Computed values

| Formula | Space group | System | Theory | Remark | Result |
|---|---|---|---|---|---|
| PtCo<sub>3</sub>Al<sub>4</sub> | P4/mmm | uniaxially strained by +1.5% along [110] | PET-MAD-S 1.6 (machine-learned potential) | - | strain-induced change in total energy 0.888 meV atom⁻¹; stress along the uniaxial loading direction (positive for tension) 0.943 GPa |
| LaY<sub>2</sub>ScP<sub>4</sub> | Imma | (001) biaxial strain, ε = -0.75% | SOGGA11 | - | strain-induced change in total energy 1.534 meV atom⁻¹; average in-plane stress (tensile positive) -1.241 GPa |
| hexagonal Ti<sub>3</sub>Sn | - | uniaxially strained by +1.5% along [0001] | DFT (r2SCAN) | - | strain-induced change in total energy 2.049 meV atom⁻¹; stress along the uniaxial loading direction (positive for tension) 2.914 GPa |
| Sr<sub>2</sub>AlNbO<sub>6</sub> | Fm-3m | (001) biaxial strain, ε = +3% | PET-OMat-S (machine-learned potential) | - | strain-induced change in total energy 18.91 meV atom⁻¹; average in-plane stress (tensile positive) 7.794 GPa |
| B20 CoGe | P2<sub>1</sub>3 | (001) biaxial strain, ε = -3.6% | PET-OMat-S (machine-learned potential) | - | strain-induced change in total energy 25.00 meV atom⁻¹; average in-plane stress (tensile positive) -9.323 GPa |
| Sc<sub>2</sub>InN | R-3m | uniaxially strained by +1% along [0001] | SevenNet-0 (machine-learned potential) | - | strain-induced change in total energy 0.736 meV atom⁻¹; stress along the uniaxial loading direction (positive for tension) 1.345 GPa |
| Co<sub>3</sub>RuAg<sub>6</sub>Cu<sub>6</sub> | Pm | uniaxially strained by +0.5% along [100] | DFT (r2SCAN) | doubtful | strain-induced change in total energy 0.099 meV atom⁻¹; stress along the uniaxial loading direction (positive for tension) 0.619 GPa |
| Eu<sub>2</sub>AuGe | Fm-3m | under +1.5% shear between [001] and [110] | PET-OMat-S (machine-learned potential) | - | strain-induced change in total energy 0.499 meV atom⁻¹; shear component of the stress tensor 0.407 GPa |
| tetragonal WO<sub>3</sub> | P4/ncc | uniaxially strained by +1.5% along [001] | DFT (PBEsol) | doubtful: the reference from which the result counts may be unsound | strain-induced change in total energy 0.258 meV atom⁻¹ |
| WMoS<sub>3</sub>Te | - | isolated sheet, in-plane ε<sub>xx</sub> = ε<sub>yy</sub> = +1.6% | PET-OMAD-S+D3(BJ) (machine-learned potential) | - | strain-induced change in total energy 7.095 meV atom⁻¹; average in-plane stress (tensile positive) 2.355 N/m |
| TiVN<sub>2</sub> | R-3m | (0001) biaxial strain, ε = -0.75% | GFN1-xTB (tight binding) | - | strain-induced change in total energy 0.948 meV atom⁻¹; average in-plane stress (tensile positive) -3.268 GPa |
| La3B2C2N2 | C2/m | +0.5% biaxial strain in the (100) plane | CHGNet 0.3.0 (machine-learned potential) | - | strain-induced change in total energy 0.261 meV atom⁻¹; average in-plane stress (tensile positive) 0.495 GPa |
| Magnéli phase V<sub>8</sub>O<sub>15</sub> | - | uniaxially strained by +2.25% along [010] | SevenNet-l3i5 (machine-learned potential) | - | strain-induced change in total energy 2.953 meV atom⁻¹; stress along the uniaxial loading direction (positive for tension) 3.943 GPa |
| Y<sub>2</sub>Si<sub>2</sub>O<sub>7</sub> | Fd-3m | uniaxially strained by +0.5% along [110] | PET-MAD-S 1.6 (machine-learned potential) | - | strain-induced change in total energy 0.298 meV atom⁻¹; stress along the uniaxial loading direction (positive for tension) 1.822 GPa |
| VReFe<sub>4</sub> | F-43m | (001) biaxial strain, ε = +1% | DFT (LDA) | - | strain-induced change in total energy 3.495 meV atom⁻¹; average in-plane stress (tensile positive) 5.011 GPa |
| Ca<sub>3</sub>GeO<sub>5</sub> | P-43m | (001) biaxial strain, ε = -1.5% | DFT (LDA) | - | strain-induced change in total energy 1.877 meV atom⁻¹; average in-plane stress (tensile positive) -1.471 GPa |
| Fe<sub>3</sub>Ir<sub>2</sub>PdNi<sub>6</sub> | Pmm2 | (001) biaxial strain, ε = +1.2% | SevenNet-l3i5 (machine-learned potential) | - | strain-induced change in total energy 2.398 meV atom⁻¹; average in-plane stress (tensile positive) 2.578 GPa |
| Nb<sub>2</sub>Co<sub>7</sub> | C2/m | (100) biaxial strain, ε = +0.8% | MACE-MPA-0 (machine-learned potential) | - | strain-induced change in total energy 1.295 meV atom⁻¹; average in-plane stress (tensile positive) 2.045 GPa |
| Ta<sub>5</sub>VCr<sub>2</sub> | I4/mmm | (110) biaxial strain, ε = +1.5% | MACE-MPA-0 (machine-learned potential) | - | strain-induced change in total energy 7.420 meV atom⁻¹; average in-plane stress (tensile positive) 4.830 GPa |
| SnPb4S2Te3 | I4mm | -1.6% biaxial strain in the (001) plane | PET-OMAD-S (machine-learned potential) | - | strain-induced change in total energy 6.546 meV atom⁻¹; average in-plane stress (tensile positive) -2.286 GPa |
| TaWMo4CuIr | Pmm2 | +2% biaxial strain in the (010) plane | hybrid DFT (HSE06) | - | strain-induced change in total energy 19.98 meV atom⁻¹; average in-plane stress (tensile positive) 10.20 GPa |
| LaPtAu<sub>2</sub> | C2/c | uniaxially strained by +0.8% along [100] | MACE-MPA-0 (machine-learned potential) | - | strain-induced change in total energy 0.283 meV atom⁻¹; stress along the uniaxial loading direction (positive for tension) 0.500 GPa |
| CH<sub>7</sub>P<sub>7</sub>O<sub>4</sub> | Pc | (100) biaxial strain, ε = -1% | rVV10 | - | strain-induced change in total energy 0.276 meV atom⁻¹; average in-plane stress (tensile positive) -0.295 GPa |
| FeB-type TiSi | - | under +3.6% shear between [001] and [100] | PET-OMat-S (machine-learned potential) | - | strain-induced change in total energy 5.988 meV atom⁻¹; shear component of the stress tensor 3.479 GPa |
| TiFe4Ir | F-43m | +2.4% uniaxial strain along [001] | rVV10 | - | strain-induced change in total energy 4.209 meV atom⁻¹; stress along the uniaxial loading direction (positive for tension) 4.412 GPa |
| C<sub>4</sub>Cl<sub>4</sub>S<sub>3</sub> | P-1 | (001) biaxial strain, ε = -0.75% | MACE-MPA-0+D3(BJ) (machine-learned potential) | doubtful: it relaxed to a cell whose proportions differ from the given one's by over 8% | strain-induced change in total energy -0.133 meV atom⁻¹; average in-plane stress (tensile positive) -0.016 GPa |
| PtIn2GeO6 | R3 | +3.6% uniaxial strain along [0001] | hybrid DFT (HSE06) | - | strain-induced change in total energy 6.216 meV atom⁻¹; stress along the uniaxial loading direction (positive for tension) 4.963 GPa |
| Sb<sub>4</sub>S<sub>3</sub> | R-3m | (0001) biaxial strain, ε = -1% | DFT (LDA) | doubtful: it relaxed to a cell whose proportions differ from the given one's by over 8% | strain-induced change in total energy 1.561 meV atom⁻¹; average in-plane stress (tensile positive) -1.008 GPa |
| hexagonal GaP | - | under +4.5% shear between [1-100] and [0001] | GFN1-xTB (tight binding) | - | strain-induced change in total energy 4.559 meV atom⁻¹; shear component of the stress tensor 1.448 GPa |
| AgSe<sub>2</sub>O<sub>5</sub> | C2/c | (001) biaxial strain, ε = -4.5% | SevenNet-l3i5+D3(BJ) (machine-learned potential) | - | strain-induced change in total energy 9.505 meV atom⁻¹; average in-plane stress (tensile positive) -2.281 GPa |
| PrCuO3 | R-3c | +3.38% shear strain between [11-20] and [0001] | PET-OMat-S (machine-learned potential) | - | strain-induced change in total energy 2.920 meV atom⁻¹; shear component of the stress tensor 2.389 GPa |
| Hf<sub>2</sub>PtNiSi<sub>4</sub> | Pm | +1.5% biaxial strain in (001), no Poisson relaxation | PET-OMat-S (machine-learned potential) | - | strain-induced change in total energy 7.267 meV atom⁻¹; average in-plane stress (tensile positive) 4.866 GPa |